Computed values

DFT-HSE06 predicts that Ga4AlP2N2Sb (Imm2) has a mean density of states in a window of roughly ±0.4 eV centred on EF of 0.080 states/eV per atom. DFT-PBEsol predicts that rhombohedral ordered Sr0.5Ca1.5Pt3Cu (R3m, no. 160) has a mean density of states in a window of roughly ±0.4 eV centred on EF of 0.490 states/eV per atom, a G_VRH of 54.86 GPa, an aggregate Young's modulus Y (VRH) of 144.1 GPa, a frequency of the highest optical mode at Γ in the computed cell of 242.9 cm^-1, an enthalpy of mixing ΔH_mix from the R-3m end members Ca2Pt3Cu and Sr2Pt3Cu of 4.143 meV/atom and a VRH Poisson's ratio of 0.313. DFT (LDA) predicts that rhombohedral Pt-In compound PtIn (R-3m, no. 166) has a mean density of states in a window of roughly ±0.4 eV centred on EF of 0.367 states/eV per atom. DFT-PBEsol gives tetragonal Y-Pt-Ag compound Y3PtAg2 (P4/mmm, no. 123) a mean density of states in a window of roughly ±0.4 eV centred on EF of 0.727 states/eV per atom and a frequency of the highest optical mode at Γ in the computed cell of 176.7 cm^-1. DFT-PBEsol predicts that Co9AlGa2 (Immm) has a mean density of states in a window of roughly ±0.4 eV centred on EF of 1.188 states/eV per atom, a spin polarization around the Fermi energy of -63.62 %, a G_VRH of 67.40 GPa, an aggregate Young's modulus Y (VRH) of 182.5 GPa, a frequency of the highest optical mode at Γ in the computed cell of 361.6 cm^-1 and a highest spin magnetic moment among all atomic sites of 1.719 μB. DFT-r2SCAN predicts that hexagonal Ca-Be compound Ca7Be (P-6m2, no. 187) has a mean density of states in a window of roughly ±0.4 eV centred on EF of 1.119 states/eV per atom. rev-vdW-DF2 gives Cd3Ir2Ag (P4/mmm) a mean density of states in a window of roughly ±0.4 eV centred on EF of 0.525 states/eV per atom. DFT (LDA) predicts that VIr3 (Pm-3m) has a mean density of states in a window of roughly ±0.4 eV centred on EF of 0.658 states/eV per atom.